DFT results

- TaNbN2 [P3m1]: GGA-PBE density of states within about 0.2 eV of the Fermi level 0.248 states/eV per atom, mean Fermi velocity 3.251 10⁵ m/s
- orthorhombic CsB2C6 [Amm2], uniaxial strain ∥ [010]: -1.6%: DFT-LDA (remark: doubtful: the k-mesh, or the interpolation on it, may be too coarse) density of states within about 0.2 eV of the Fermi level 0.214 states/eV per atom
- hexagonal BiPd [P63/mmc], uniaxial strain ∥ [1-100]: +0.8%: GGA-PBEsol density of states within about 0.2 eV of the Fermi level 0.484 states/eV per atom, mean Fermi velocity 8.481 10⁵ m/s, energy relative to the unstrained cell 0.232 meV/atom, uniaxial stress, positive in tension 0.402 GPa
- orthorhombic Fe2Co3Au3 [Pmmm], external pressure of 4 GPa: GGA-PBE density of states within about 0.2 eV of the Fermi level 0.826 states/eV per atom, spin polarisation near the Fermi level -65.18 %, largest spin moment on one atom 2.990 μB